LDA (SIESTA, unrelaxed, minimal basis) gives a (20-21) grain boundary in Ru with C in hole 1 a RA of 0.3846 fΩ m².
HSE06 + SOC predicts that the a-Ti0.33(Si,Ge)0.67/Si0.5Ge0.5 junction (sample 3) with one Ge atom of the amorphous film (site 3, next to 4 Ti and 2 Si) replaced by Ga has an impurity segregation energy from the bulk of -0.464 eV and a change in n-type Schottky barrier height of 0.135 eV.
PET-MAD (a learned potential) predicts that the Ru (10-15) GB with V_Ru (loose site) has a segregation energy per point defect of -0.306 eV, a GB energy of 2.58 J/m^2 and an excess volume of 0.570 angstrom.
BEEF-vdW (Quantum ESPRESSO) predicts that O adsorbed on monolayer Os on Ag/W(110) has an O chemisorption energy at 1/4 ML of -3.70 eV, an O adsorption energy (θ = 1/4 → 1/2 ML) of -2.03 eV, an adsorption energy E_ads of the O added between 1/2 and 1 ML of -1.79 eV, a ΔΦ at 1/4 ML of -0.10 eV and an ω⊥ of adsorbed O at θ = 1/4 ML of 466 cm⁻¹.
PET-MAD (a learned potential) predicts that a Σ3(111) grain boundary in Cu with C in hole 1 and O for its roomy atom and its tight atom taken out, in a 6-fold cell has a segregation energy per point defect of -0.423 eV, a GB energy of -0.0100 J/m^2 and an excess volume of 0.744 angstrom.
r2SCAN (VASP, on a learned potential's structure, coarse mesh) gives a Σ11(113) grain boundary in Cu with O in hole 1, in a 2-fold cell a segregation energy per point defect of -0.758 eV and a GB energy of -0.218 J/m^2.
PET-MAD (a learned potential, grain ang: 16, relaxed ang: 12) predicts that the W Σ5(310) GB with interstitial H (site 1) in a 2× supercell has a segregation energy per point defect of -1.07 eV and an excess volume of 0.354 angstrom.
PET-MAD (a learned potential) predicts that a single Li hop via Si⁰-Si²⁺-O (Si(001)/SiO2 interface, model A, entry #20, r(Si-Si) = 2.36 Å, θ(Si-O-Si) = 139°, ε = +8.0%, q = +1) has an energy difference for the hop (final minus initial) of -0.675 eV and a migration barrier Em of 0.106 eV.
HSE06 + SOC gives substitutional Sb on Si site 5 (6 Ti and 2 Si neighbors) in the film of the amorphous Ti0.50Si0.50/Si contact (sample 23) an impurity segregation energy from the bulk of -0.31 eV and a change in n-type Schottky barrier height of 0.0537 eV.
r2SCAN (our DFT code, unrelaxed) predicts that the boron dopant replacing silicon at site 1 of atomic plane 3 (coordinated by 4 Si) at the interface between silicon and amorphous Ti0.50Si0.50, sample 16 has an impurity segregation energy from the bulk of -0.48 eV and a change in n-type Schottky barrier height of 0.374 eV.
PET-MAD (a learned potential) predicts that a Σ9(221) coincidence-site-lattice boundary in molybdenum hosting oxygen in interstitial cavity no. 1 has a segregation energy per point defect of -2.30 eV, a GB energy of 0.778 J/m^2 and an excess volume of 0.387 angstrom.
OrbMol (a learned potential, on PBE0 structures) gives the insertion of SiFCl into the H3Si–F bond a binding energy (BE) of the intermediate complex of 17.47 kJ/mol, an insertion barrier relative to separated reactants of 61.07 kJ/mol and an E(products) − E(reactants) of -142.35 kJ/mol.